## the aqueous cleavage of the Ge-Si bond of GeH(OH)2-SiH3 (a cluster model of SiGe) by HF2⁻ with NH4⁺, 3 further explicit waters, etchant at 1 mol/L, its parts already together, an alternative to the lowest path found, associative path
ωB97M-V/C-PCM//B3LYP-D4 results
remark: this method missed its lab check; rough, as a constrained structure stands in for a saddle; ωB97M-V's barriers for Ge and SiGe are far above those from measured etch rates
activation free energy at 25 °C (largest rise from the reactants or any earlier minimum): 158.3 kJ mol⁻¹

## aqueous cleavage of the Ti-N bond of Ti(NH2)3-NHTi(NH2)3 (a cluster model of a nitrogen-rich nitride of Ti) by HF with H3O⁺, 3 further explicit waters, etchant at 1 mol/L, its parts already together, a path on which the metal first binds the new group
PBE0-D3(BJ)/SMD//B3LYP-D4 results
remark: this method missed its lab check; the metal has fewer neighbors than in many solids, so may react far more easily than its film; the metal may hold too few waters; ωB97M-V's barriers on metals are below measured ones; forms with a further bridge, which can be much lower, were left out
activation free energy at 25 °C (largest rise from the reactants or any earlier minimum): 44.6 kJ mol⁻¹
log10 of the pseudo-first-order Eyring rate constant per bond in s⁻¹ at 25 °C and 1 mol/L preassociated etchant: 5.0

## Si-O bond breaking by OH⁻ (aqueous, SiO_xN_y cluster model Si(OH)3-OSi(NH2)3), 3 further explicit waters, etchant at 1 mol/L, associative path
LC-ωPBE-D3(BJ)/SMD//B3LYP-D4 results
remark: this method missed its lab check
activation free energy at 25 °C (largest rise from the reactants or any earlier minimum): 59.2 kJ mol⁻¹
log10 of the Eyring rate constant per bond (s⁻¹) at 25 °C and 1 M etchant: 2.4

## OH⁻-mediated Si–O bond scission in aqueous SiF3-OAl(OH)2(H2O) (a molecular model of aluminum silicate), 3 further explicit waters, etchant at 1 mol/L, associative path
LC-ωPBE-D3(BJ)/SMD//B3LYP-D4 results
remark: this method missed its lab check; rough, as its top isn't a saddle; the metal has fewer neighbors than in many solids, so may react far more easily than its film; the metal may hold too few waters; forms with a further bridge, which can be much lower, were left out
activation free energy at 25 °C (largest rise from the reactants or any earlier minimum): 35.8 kJ mol⁻¹
log10 of the Eyring rate constant per bond (s⁻¹) at 25 °C and 1 M etchant: 6.5

## Ge–O scission in SiGe oxide by F⁻(aq) (cluster model: Ge(OH)3-OSiH3), 2 further explicit waters, etchant at 1 mol/L, associative path
ωB97M-V/SMD//B3LYP-D4 results
remark: this method missed its lab check
activation free energy at 25 °C (largest rise from the reactants or any earlier minimum): 57.1 kJ mol⁻¹
log10 of the Eyring rate constant per bond (s⁻¹) at 25 °C and 1 M etchant: 2.8
log_10 of the per-bond second-order Eyring rate constant (M⁻¹ s⁻¹) at 25 °C in the dilute limit: 5.1

## aqueous Si-O scission with HF2⁻ as the etching species (Si(OH)2F-OSi(OH)3 cluster for SiO2), 4 further explicit waters, etchant at 1 mol/L, associative path
LC-ωPBE-D3(BJ)/SMD//B3LYP-D4 results
remark: this method missed its lab check; the vibrations don't confirm a saddle
activation free energy at 25 °C (largest rise from the reactants or any earlier minimum): 43.1 kJ mol⁻¹
log10 of the Eyring rate constant per bond (s⁻¹) at 25 °C and 1 M etchant: 5.2

## Ti silicate Ti-O scission by HF with H3O⁺ (aqueous, cluster model TiF3-OSi(OH)3), 3 further explicit waters, etchant at 1 mol/L, its parts already together, a path on which the metal first binds the new group
ωB97M-V/SMD//B3LYP-D4 results
remark: this method missed its lab check; the metal has fewer neighbors than in many solids, so may react far more easily than its film; the metal may hold too few waters; ωB97M-V's barriers on metals are below measured ones; forms with a further bridge, which can be much lower, were left out
activation free energy at 25 °C (largest rise from the reactants or any earlier minimum): 35.9 kJ mol⁻¹
log10 of the pseudo-first-order Eyring rate constant per bond in s⁻¹ at 25 °C and 1 mol/L preassociated etchant: 6.5

## wet-chemical oxidation of silicon by an aqueous NH3/H2O2 mixture as modeled at the Si-Si bond of the SiH2F-SiH3 cluster, 3 further explicit waters, etchant at 1 mol/L, its parts already together, multistep oxidation
DLPNO-CCSD(T)/CBS//B3LYP-D4 plus ωB97M-V/SMD solvation results
remark: this method missed its lab check
activation free energy at 25 °C (largest rise from the reactants or any earlier minimum): 44.2 kJ mol⁻¹
log10 of the pseudo-first-order Eyring rate constant per bond in s⁻¹ at 25 °C and 1 mol/L preassociated etchant: 5.0